DFT results

| Formula | Case | Method | Remark | Ea of the reverse step, with the products adsorbed apart as the reference [eV] | Transition-state energy relative to the gas-phase reactant [eV] |
|---|---|---|---|---|---|
| adsorbed HI splitting into H* and I* on the Al/Rh-terminated RhAl (110) facet precovered with 4.9 I per nm² | lateral cell area: 1.01 nm² | rev-vdW-DF2 | this method missed its lab check on clean surfaces' barriers; a lower path, on which other bonds change too, may exist | 1.45 | 0.05 |